When Sr2TaNO3 (Cmcm) is calculated with HSE, the unit-cell parameter a is 12.45 angstrom, the unit-cell edge length b is 5.780 angstrom, the length of lattice vector c is 5.720 angstrom, the ρ$_{calc}$ is 6.748 g/cm3 and the nearest-neighbor distance averaged over all atoms is 2.136 angstrom.
When Al2ScSn (P4/mmm) (on the lattice of Mg2ScSn) is calculated with LDA (remark: doubtful), the ⟨v$_{F}$⟩ is 5.604 10⁵ m/s.
When tetragonal Nb$_{3}$Mo$_{3}$N$_{4}$ (P4mm) is calculated with PET-OMat-S (machine-learned potential), the lowest zone-center optical phonon frequency (negative if imaginary) is 80.24 1/cm.
We ran rVV10 on trigonal HfZr$_{2}$S$_{5}$Se (P3m1) and found that its formation enthalpy is -1.63 eV/atom.
When monoclinic Sn$_{5}$SeTe$_{4}$ (C2/m) is calculated with PET-OMat-S (machine-learned potential), the G$_{VRH}$ is 19.78 GPa, the polycrystalline Young's modulus (Hill) is 50.90 GPa, the ω$_{max}$(Γ) of the simulation cell is 115.6 1/cm, the Hill-averaged Poisson ratio is 0.287, the polycrystalline longitudinal elastic wave velocity v$_{l}$ is 3.274 km s⁻¹ and the isotropic aggregate V$_{S}$ is 1.789 km s⁻¹.
We ran GGA-PBEsol on rhombohedral LaY$_{2}$Si$_{6}$ (R$\bar{3}$m) and found that its density of states within about 0.2 eV of the Fermi energy is 0.627 states/eV per atom.
We ran LDA on O3-type NaCoO$_{2}$ (+2% equibiaxial strain in (0001)) and found that its cell volume per atom is 9.1 A^3/atom.
When tetragonal AlN (P4$_{2}$/mnm) (+3% [110] uniaxial strain) is calculated with PBEsol+D3(BJ), the energy relative to the unstrained structure is 8.718 meV per atom and the uniaxial stress (+ tensile, − compressive) is 8.660 GPa.
When hexagonal NbAuAl (P$\bar{6}$m2) (in the HfAuAl lattice) is calculated with r²SCAN+rVV10, the density of states within about 0.2 eV of the Fermi energy is 0.547 states/eV per atom, the ⟨v$_{F}$⟩ is 2.769 10⁵ m/s, the free-carrier plasma energy averaged over all directions is 2.642 eV, the unscreened plasma energy in the basal plane is 2.465 eV, the free-carrier plasma energy in the c direction is 2.964 eV and the direction-averaged resistivity scaling figure of merit (ρ$_{0λ}$) is 21.51 10⁻¹⁶ Ω m².
When KAgCdS2 (P2/c) is calculated with r²SCAN, the ρ$_{calc}$ is 4.056 g/cm3, the nearest-neighbor distance averaged over all atoms is 2.575 angstrom, the unit-cell parameter a is 7.142 angstrom, the unit-cell edge length b is 5.519 angstrom, the length of lattice vector c is 6.937 angstrom and the lattice parameter β (conventional cell) is 104.4 deg.
We ran GGA-PBEsol on tetragonal ScZr$_{4}$TaSi$_{4}$ (P4/m) and found that its single-crystal elastic constant C33 is 212.6 GPa, its single-crystal elastic constant C44 is 118.8 GPa, its Hill-averaged Poisson ratio is 0.231, its polycrystalline longitudinal elastic wave velocity v$_{l}$ is 6.434 km s⁻¹, its isotropic aggregate V$_{S}$ is 3.805 km s⁻¹ and its elastic-constant Debye temperature T$_{D}$ is 481.2 K.
We ran r²SCAN+rVV10 on hexagonal HfNi$_{6}$Sn (P$\bar{6}$m2) and found that its formation enthalpy is -0.28 eV/atom.
When β-Ga2O3 (C2/m) (-1.5% biaxial strain in the (010) plane) is calculated with GGA-PBEsol, the lowest zone-center optical phonon frequency (negative if imaginary) is 104.6 1/cm, the directionally averaged lattice thermal conductivity κ$_{L}$ at 300 K is 17.27 W/m·K and the average lattice thermal conductivity of the isotopically pure crystal at 300 K is 17.45 W/m·K. Experimentally, unstrained Ga2O3 (β, C2/m) has a thermal conductivity of 21 W/(m K).
We ran r²SCAN on trigonal SrBi$_{2}$S$_{6}$ (P$\bar{3}$1m) (-1% [1$\bar{1}$00] uniaxial strain) and found that its avg. transverse strain ε$_{T}$ is 0.423 %.
When Pb4PBiO (I4mm) is calculated with r²SCAN, the lowest zone-center optical phonon frequency (negative if imaginary) is -98.65 1/cm.
We ran PET-MAD-S 1.6 (machine-learned potential) on trigonal Ba$_{2}$NH (P$\bar{3}$m1) (remark: without LO-TO splitting) and found that its top zone-centre optical mode is 703 1/cm.
We ran r²SCAN on rhombohedral Cd$_{3}$Hg$_{2}$Se$_{5}$ (R3m) (-0.5% equibiaxial strain in (10$\bar{1}$0)) (remark: without LO-TO splitting) and found that its top zone-centre optical mode is 193 1/cm.
We ran r²SCAN on rhombohedral CdPbO$_{3}$ (R$\bar{3}$) and found that its formation enthalpy is -1.13 eV/atom.
When hexagonal LuPt$_{2}$Al$_{3}$ (P6/mmm) is calculated with r²SCAN+SOC, the cell volume per atom is 17.0 A^3/atom.
We ran PET-OMat-S (machine-learned potential) on tetragonal Nb$_{4}$Rh (I4/m) and found that its lowest zone-center optical phonon frequency (negative if imaginary) is 116.7 1/cm.
When tetragonal Mg$_{5}$CdZn$_{2}$O$_{8}$ (P4/mmm) is calculated with GGA-PBEsol, the electron effective mass m* is 0.29 mₑ.
When rhombohedral IrNi$_{2}$Ge$_{4}$ (R$\bar{3}$m) is calculated with HSE (remark: without LO-TO splitting), the top zone-centre optical mode is 255 1/cm.
When Sr5MgSe4S2 (C2/m) is calculated with MVS (remark: doubtful), the electron effective mass m* is 0.41 mₑ.
We ran HISS on triclinic Zn$_{3}$V$_{2}$O$_{8}$ (P$\bar{1}$) (remark: without LO-TO splitting) and found that its top zone-centre optical mode is 975 1/cm.